| crystal | system | theory | remark | E_seg relative to the middle of the film (negative means favorable) [eV per Nb] |
|---|---|---|---|---|
| a free-standing (001) film of 6 cation layers cut from polar orthorhombic (Pca21) HfO2 | polar axis c, 1×2 cell, with 2 × (OH⁻ added on the positive face and H⁺ added on the negative face), doped with 1 Nb for Hf and 1 N for O per 52 Å² cell, dopants in the outermost cation layer at the polarization's negative face | r2SCAN+rVV10 | this method missed its lab check | -1.368 |